Q: What does PBE0-D3(BJ)//ωB97X-D3(BJ) give for the ionizing collision of an electron with a free WClBr molecule producing WBr + Cl⁺ + 2e (remark: not checked against measurements; a ground state's spin is unsure)?
A: The minimum energy thermochemically required for the reaction at 0 K is 17.46 eV.

Task: estimate the B2GP-PLYP-D3(BJ)//ωB97X-D3(BJ) result for the gas-phase dissociative electron attachment e⁻ + In(CH2tBu)Cl2 → In(CH2tBu)Cl⁻ + Cl (remark: not checked against measurements).
Answer: minimum energy thermochemically required for the reaction at 0 K 1.81 eV

Q: What does ωB97M-V//ωB97X-D3(BJ) give for the gas-phase dissociative electron attachment e⁻ + GeEt4 → GeEt3⁻ + C2H5 (remark: not checked against measurements)?
A: The minimum energy thermochemically required for the reaction at 0 K is 1.95 eV.

Q: What does B2GP-PLYP-D3(BJ)//ωB97X-D3(BJ) give for the dissociative attachment process e + O3 → O + O2⁻ in the gas phase (parent molecule: ozone) (remark: not checked against measurements)?
A: The minimum energy thermochemically required for the reaction at 0 K is -0.17 eV.